Calculated properties

Compound  Symmetry  System  Theory  Remark  Result
alpha-Ge3N4  -  neutral Ge vacancy defect (site 2 of 2), 28-atom cell, N-rich growth conditions  DFT-r2SCAN  doubtful  defect formation energy 8.74 eV
ordered TiNCl0.75Br0.25  Fmm2, no. 42  two-dimensional crystal, 2 ML  PET-OMat-S+D3(BJ) (machine-learned potential)  -  cleaving energy 0.28 J m⁻²
ordered In0.6Ga0.4P0.8As0.2 (11-20)  R3m, no. 160  slab thickness = 4.1 Å  DFT-PBEsol  doubtful: it includes the strain energy of another functional's geometry  E_surf 0.55 J m⁻²
NbN (niobium nitride)  I4_1md, no. 109  (110) surface plane, slab thickness = 7.2 Å  DFT-PBE  -  electron affinity (EA) 2.69 eV
Ge3H  -  sheet, with Br for the outermost H  DFT-HSE06  -  calculated lowest direct bandgap 0.973 eV
Li2Ga2SO3  Pc  -  DFT-PBEsol  -  alloy formation enthalpy from the Pna21 parent compounds LiGaO2 and LiGaS2 57.40 meV/atom
ordered LiTa0.5Nb0.5S3  R3, no. 146  neutral Li vacancy defect (site 1 of 2), 30 atoms/cell  DFT (LDA)  doubtful  total spin magnetic moment of the cell 0.113 μB; highest spin moment of any atom 0.012 μB
PtPdSi2 (platinum palladium silicide)  Pmn2_1, no. 31  -  DFT-PBE  doubtful: it includes the strain energy of another functional's geometry  enthalpy of formation -0.55 eV per atom
PbMgSSe (11-20)  R3m, no. 160  slab thickness = 8.0 Å  optB88-vdW  -  E_vac − E_VBM 5.29 eV
L11 PtAg  R-3m, no. 166  -  DFT (LDA)  -  density of states N(E) averaged over approximately E_F ± 0.4 eV 0.431 states/eV per atom
B2NP (11-20)  R3m, no. 160  slab thickness = 4.4 Å  DFT-PBE  -  E_surf 0.88 J m⁻²
ordered TiNCl0.5Br0.5  Pmm2, no. 25  two-dimensional crystal, 1 ML  PBE+D3(BJ)  -  enthalpy of formation -1.53 eV per atom
ScGe2SbS5  P3m1  sheet, 1 layer  MS2  -  calculated lowest direct bandgap 0.954 eV
ordered W0.5Mo0.5Se2  P-1, no. 2  Sb dopant on a Mo site, 1 out of 4  PBE+D3(BJ)  -  substitutional energy 4.73 eV
CdAl2S2O2  Imma  -  SCAN  doubtful: it includes the strain energy of another functional's geometry  enthalpy of formation -1.75 eV per atom
HfTaRu2O8 (hafnium tantalum ruthenium oxide)  C2/m, no. 12  -  DFT-r2SCAN  -  enthalpy of formation -2.33 eV per atom
aurostibite (AuSb2)  -  Pb dopant on a Sb site, 1 out of 16  DFT-PBEsol  doubtful: it includes the strain energy of another functional's geometry  substitutional energy 0.13 eV
Sn2GeSe6  P-31m, no. 162  two-dimensional crystal, 3 ML  LAK  -  calculated E_g 0.89 eV
LiH (lithium hydride)  Fm-3m, no. 225  Mg dopant on a Li site, 1 out of 27  DFT-PBE  -  length of lattice vector a 4.041 Å; ⟨d_NN⟩ (dopant site, 6-fold coordination) 1.977 Å; lattice volume change on a per-atom basis 1.499 %
TiCuSb  P63/mmc  (10-10) surface, 7.8 Å film  MACE-MPA-0 (machine-learned potential)  -  E_surf 0.82 J m⁻²
Cu4In3Sn intermetallic  Pmm2, no. 25  -  DFT-PBE  -  length of lattice vector a 3.557 Å; cell length b 4.151 Å; unit cell dimension c 9.960 Å; volumetric mass density 8.101 g/cm3; average nearest-neighbor distance 2.658 Å; mean Cu–neighbor distance (9 nearest neighbors) 2.763 Å
ordered Rb0.25Na0.75O3  I-42m, no. 121  -  DFT-PBE  -  alloy formation enthalpy from the I4/mcm parent compounds NaO3 and RbO3 5.977 meV/atom
TiNbW2S4Se4  P-6m2  Sb substituting for Se (site 1 of 2), 6.25% Sb  DFT-PBEsol  -  density of states N(E) averaged over approximately E_F ± 0.4 eV 0.464 states/eV per atom
TiTaNbC3 (titanium tantalum niobium carbide)  Imm2, no. 44  (010) surface plane, slab thickness = 6.6 Å  DFT-PBEsol  -  E_surf 1.76 J m⁻²
ordered Mg0.2Cd0.4Zn0.4Te (11-20)  R3m, no. 160  slab thickness = 8.9 Å  DFT-PBEsol  -  electron affinity (EA) 3.63 eV
Ga3Al2N5  Cm  -  DFT (LDA)  doubtful: it includes the strain energy of another functional's geometry  enthalpy of formation -1.15 eV per atom
SbSeI  P21/c  As substituting for Se, 1 in 12  PET-OMAD-S+D3(BJ) (machine-learned potential)  -  substitutional energy 1.01 eV
ordered Mg0.125Cd0.125Zn0.75O  Cm, no. 8  -  DFT-PBE  -  atomic volume 12.8 Å3/atom
LaYAl2O6 (lanthanum yttrium aluminum oxide)  R32, no. 155  Sn dopant on an Al site, 1 out of 8  DFT-PBEsol  doubtful  substitutional energy 6.76 eV
BiSb3Te6  Pm  -  PBE+D3(BJ)  -  length of lattice vector a 7.456 Å; cell length b 4.298 Å; unit cell dimension c 10.32 Å; volumetric mass density 6.930 g/cm3; average nearest-neighbor distance 3.031 Å; lattice angle β of the conventional cell 103.9 °
ordered Zr0.5Hf0.5N  P4/mmm, no. 123  neutral antisite Hf on the Zr sublattice, 32 atoms/cell  DFT-PBE  -  density of states N(E) averaged over approximately E_F ± 0.4 eV 0.300 states/eV per atom
TiVGe4  F222  neutral Ti vacancy, 36-atom cell, from the pure elements  PET-OMat-S (machine-learned potential)  -  defect formation energy 2.66 eV